Computed values

When W on Hf's site next to a vacancy of O in HfZrO4 (space group Pc) (polar orthorhombic phase, Hf and Zr in alternate (001) planes, charge +3, spin 1/2, on the O site with 2 Hf and 2 Zr at a mean 2.19 Å, about C1 symmetry) is calculated with DD-PBE0 on HSE06 geometries, the spin population summed over all Hf atoms is 0.01 electrons, the spin population summed over all O atoms is 0.23 electrons, the spin population summed over all W atoms is 0.72 electrons and the spin population summed over all Zr atoms is 0.04 electrons.
We ran PBEsol on HSE06 geometries on an O–Hf defect pair (Oᵢ–Hf_Y) in cubic Y₂O₃ (space group #206) (S = 1/2 center of charge 0 and roughly C1 symmetry, on the Y site coordinated by 6 O at 2.28 Å on average) (remark: this charge is never the stable one) and found that its spin population summed over all Hf atoms is -0.01 electrons, its spin population summed over all O atoms is 1.00 electrons and its spin population summed over all Y atoms is 0.01 electrons.
When Y at the Hf position (Y_Hf) in hafnon (HfSiO₄) (q = 0, S = 1/2, approximately C1 symmetry) is calculated with DD-PBE0 on HSE06 geometries (remark: the defect's images may have set the spin's place), the spin population summed over all Hf atoms is -0.02 electrons, the spin population summed over all O atoms is 1.03 electrons, the spin population summed over all Si atoms is -0.01 electrons and the spin population summed over all Y atoms is 0.00 electrons.
When Hf on In's site next to interstitial O in bixbyite In2O3 (space group Ia-3) (charge 0, spin 1/2, on the In site with 6 O at a mean 2.19 Å, about C1 symmetry) is calculated with PBEsol on HSE06 geometries (remark: this charge is never the stable one), the spin population summed over all Hf atoms is -0.01 electrons, the spin population summed over all In atoms is 0.00 electrons and the spin population summed over all O atoms is 1.01 electrons.
When Ta at the Hf position (Ta_Hf) in HfO₂ (space group #29) (q = -2, S = 1/2, approximately C1 symmetry) is calculated with HSE06 (remark: this charge is never the stable one; the electron may be partly the host's own), the spin population summed over all Hf atoms is 0.11 electrons, the spin population summed over all O atoms is 0.25 electrons and the spin population summed over all Ta atoms is 0.64 electrons.
When a Hf–Hf defect pair (Hf_La–Hf_La) in hexagonal La₂O₃ (space group #164) (q = -1, S = 1/2, approximately C1 symmetry) is calculated with PBEsol on HSE06 geometries (remark: this charge is never the stable one; the cell is far too small for this state), the spin population summed over all Hf atoms is 0.01 electrons, the spin population summed over all La atoms is 0.57 electrons and the spin population summed over all O atoms is 0.42 electrons.